formula; space group; case; functional; remark; result; lab value
rutile (titanium(IV) oxide); -; +2% uniaxial deformation along [001]; PBEsol; without LO-TO splitting; highest zone-center phonon frequency 791 cm⁻¹; unstrained TiO2 (rutile, P42/mnm): highest zone-centre phonon = 24.78 THz (B2g mode, Raman scattering)
Li2NbTaO6; R3, #146; -; PBE0@PBE; -; theoretical band gap 6.7 eV; -
Cd3Zn3STe5; P3m1, #156; -; PET-OMat-S+D3(BJ) (machine-learned potential); -; "shear modulus (Hill average) 16.66 GPa; Young's modulus (Hill average) 44.58 GPa; elastic constant C11 67.62 GPa; elastic constant C12 37.37 GPa; elastic constant C13 29.08 GPa; elastic constant C33 86.55 GPa"; -
B2 WMo; Pm-3m, #221; -; PBEsol; -; "lattice constant a 3.140 Å; density 15.01 g/cm³; mean distance to the nearest neighbour 2.719 Å"; -